DFT results

DFT-HSE06 run on Zr2CO (Pmma) finished: average DOS within approximately ±0.2 eV of the Fermi level = 0.208 states/eV per atom